Task: estimate the HSE06 hybrid DFT result for a neutral N interstitial in Hf2TiPt9 (space group P4/mmm) (24-atom cell).
Answer: mean density of states in a window of roughly ±0.4 eV centred on EF 0.256 states/eV per atom

Q: What does GAM give for a Si-for-N substitution (site 3 of 6) in monoclinic In2Al2N3Sb (space group Pm, #6) (1 in 12)?
A: The mean density of states in a window of roughly ±0.4 eV centred on EF is 0.127 states/eV per atom.

Q: What does DFT-LDA give for trigonal MnTe2 (space group P-3m1, #164)?
A: The mean density of states in a window of roughly ±0.4 eV centred on EF is 0.688 states/eV per atom, the spin polarisation near the Fermi level is -6.84 % and the largest local spin magnetic moment μ_spin is 3.373 μ_B.
Experiment gives MnTe2 (cubic, Pa-3) an ordered moment of 5 μB (for Mn, 4.2 K).

Q: What does DFT (PBEsol) give for a neutral Co-on-Al antisite defect (next to 6 Al, 3 Co and 3 Cu) in trigonal IrCoCu2Al6 (space group P3m1, #156) (40-atom cell)?
A: The mean density of states in a window of roughly ±0.4 eV centred on EF is 0.359 states/eV per atom, the spin polarisation near the Fermi level is -15.11 % and the largest local spin magnetic moment μ_spin is 1.630 μ_B.

Q: What does vdW-DF-C09 give for a neutral In vacancy defect in trigonal CoPdAu2In (space group P3m1, #156) (30-atom cell)?
A: The mean density of states in a window of roughly ±0.4 eV centred on EF is 1.081 states/eV per atom, the spin polarisation near the Fermi level is 2.02 %, the net magnetic moment of the simulation cell (spin only) is 0.230 μ_B and the largest local spin magnetic moment μ_spin is 1.874 μ_B.

Q: What does DFT (PBEsol) give for a Pd-for-Ni substitution in tetragonal LaNiN (space group P4_2/mmc, #131) (12.5% Pd)?
A: The mean density of states in a window of roughly ±0.4 eV centred on EF is 0.551 states/eV per atom.

Q: What does DFT (PBEsol) give for a neutral Ni vacancy defect in cubic NbRhNi4 (space group F-43m, #216) (24-atom cell)?
A: The mean density of states in a window of roughly ±0.4 eV centred on EF is 1.279 states/eV per atom.

Task: estimate the DFT (PBEsol) result for a neutral Cu vacancy defect in cubic ZrCu4Zn (space group F-43m, #216) (24-atom cell).
Answer: mean density of states in a window of roughly ±0.4 eV centred on EF 0.418 states/eV per atom

Task: estimate the r2SCAN+rVV10 result for a Pd-for-Ni substitution (11-fold site) in hexagonal Ni2Ge (space group P6_3/mmc, #194) (1 in 24).
Answer: mean density of states in a window of roughly ±0.4 eV centred on EF 0.557 states/eV per atom

Task: estimate the DFT-LDA result for Y4BSe2S (space group Cmmm).
Answer: mean density of states in a window of roughly ±0.4 eV centred on EF 0.313 states/eV per atom

Task: estimate the r2SCAN meta-GGA result for a neutral Se vacancy defect (3-fold site) in orthorhombic SrCuMnSe3 (space group Cmcm, #63) (36-atom cell).
Answer: mean density of states in a window of roughly ±0.4 eV centred on EF 0.381 states/eV per atom, spin polarisation near the Fermi level 73.98 %, net magnetic moment of the simulation cell (spin only) 26.03 μ_B and largest local spin magnetic moment μ_spin 4.377 μ_B

Q: What does DFT (PBEsol) give for a Ce-for-La substitution (next to 12 Al and 4 Ga) in tetragonal La2GaAl7 (space group P4mm, #99) (1 in 8) (remark: doubtful)?
A: The mean density of states in a window of roughly ±0.4 eV centred on EF is 0.634 states/eV per atom, the net magnetic moment of the simulation cell (spin only) is 0.767 μ_B and the largest local spin magnetic moment μ_spin is 0.668 μ_B.

Task: estimate the r2SCAN+SOC result for a neutral Zn-on-Sr antisite defect in tetragonal SrY3Zn4 (space group P4/mmm, #123) (32-atom cell).
Answer: mean density of states in a window of roughly ±0.4 eV centred on EF 0.700 states/eV per atom

Task: estimate the r2SCAN+rVV10 result for monoclinic PdIn (space group C2/m, #12).
Answer: mean density of states in a window of roughly ±0.4 eV centred on EF 0.347 states/eV per atom

Q: What does vdW-DF-cx give for a Sn-for-Ti substitution in trigonal TiSi2 (space group P3_212, #153) (1 in 9)?
A: The mean density of states in a window of roughly ±0.4 eV centred on EF is 0.397 states/eV per atom.

Task: estimate the SG4 result for tetragonal Pd7AgSe2 (space group I4/mmm, #139).
Answer: mean density of states in a window of roughly ±0.4 eV centred on EF 0.651 states/eV per atom

Task: estimate the r2SCAN+rVV10 result for a Sn-for-Si substitution (site 3 of 3) in monoclinic Pd4GeSi3 (space group Pm, #6) (1 in 12).
Answer: mean density of states in a window of roughly ±0.4 eV centred on EF 0.262 states/eV per atom

Task: estimate the SCAN+rVV10 result for Ca2SnBiO6 (space group R3).
Answer: mean density of states in a window of roughly ±0.4 eV centred on EF 0.209 states/eV per atom

Task: estimate the HSE06 hybrid DFT result for a Hf-for-W substitution in tetragonal Ta3W (space group P4/mmm, #123) (1 in 8).
Answer: mean density of states in a window of roughly ±0.4 eV centred on EF 0.909 states/eV per atom

Task: estimate the DFT (PBEsol) result for tetragonal Fe7Ni (space group P4/mmm, #123).
Answer: mean density of states in a window of roughly ±0.4 eV centred on EF 1.032 states/eV per atom, spin polarisation near the Fermi level -7.41 %, largest local spin magnetic moment μ_spin 2.447 μ_B, MAE per atom (> 0 for easy axis) -0.020 meV atom⁻¹, magneto-crystalline anisotropy energy (MAE) per volume (positive values favour an easy axis) -0.290 MJ/m³ and orbital contribution to the magnetic moment of the most magnetic element 0.045 μ_B

Task: estimate the SOGGA result for rhombohedral Co3Pd2CuSe8 (space group R3m, #160).
Answer: mean density of states in a window of roughly ±0.4 eV centred on EF 0.505 states/eV per atom

Task: estimate the DFT (PBEsol) result for a Fe-for-Co substitution in tetragonal MnCoNi2 (space group P4/mmm, #123) (25% Fe).
Answer: mean density of states in a window of roughly ±0.4 eV centred on EF 1.313 states/eV per atom, spin polarisation near the Fermi level 16.43 %, net magnetic moment of the simulation cell (spin only) 19.56 μ_B and largest local spin magnetic moment μ_spin 2.595 μ_B

Q: What does SG4 give for an I-for-Se substitution (site 2 of 4) in orthorhombic NbW3Se8 (space group Pmm2, #25) (1 in 16)?
A: The mean density of states in a window of roughly ±0.4 eV centred on EF is 0.267 states/eV per atom.

Task: estimate the r2SCAN meta-GGA result for a neutral Hg vacancy in HgSb2 (space group P-3m1) (27-atom cell) (remark: doubtful).
Answer: mean density of states in a window of roughly ±0.4 eV centred on EF 0.288 states/eV per atom

Q: What does vdW-DF-C09 give for a Lu-for-Au substitution in A15 V3Au (1 in 8)?
A: The mean density of states in a window of roughly ±0.4 eV centred on EF is 1.368 states/eV per atom.

Task: estimate the vdW-DF3-opt2 result for orthorhombic Pd8Ga2Ge (space group Immm, #71).
Answer: mean density of states in a window of roughly ±0.4 eV centred on EF 0.445 states/eV per atom

Task: estimate the HSE12 result for a neutral B interstitial in orthorhombic Pd3Cu13 (space group Amm2, #38) (32-atom cell).
Answer: mean density of states in a window of roughly ±0.4 eV centred on EF 0.180 states/eV per atom

Task: estimate the DFT (PBEsol) result for a Hf-for-Nb substitution in tetragonal NbRuCu (space group I4mm, #107) (1 in 9).
Answer: mean density of states in a window of roughly ±0.4 eV centred on EF 0.605 states/eV per atom

Task: estimate the BLYP result for orthorhombic La2Au3AgAl4 (space group C222, #21).
Answer: mean density of states in a window of roughly ±0.4 eV centred on EF 0.562 states/eV per atom

Task: estimate the r2SCAN meta-GGA result for a neutral Ca interstitial in CaSc2In9 (space group P4/mmm) (24-atom cell).
Answer: mean density of states in a window of roughly ±0.4 eV centred on EF 0.430 states/eV per atom

Q: What does DFT-LDA give for a neutral Pt vacancy defect in cubic V6PtGa (space group Pm-3, #200) (32-atom cell)?
A: The mean density of states in a window of roughly ±0.4 eV centred on EF is 1.300 states/eV per atom.

Q: What does HSE06 hybrid DFT give for a neutral Zr vacancy defect (site 1 of 2) in trigonal Zr2TiNb3N6 (space group P3m1, #156) (48-atom cell)?
A: The mean density of states in a window of roughly ±0.4 eV centred on EF is 0.290 states/eV per atom.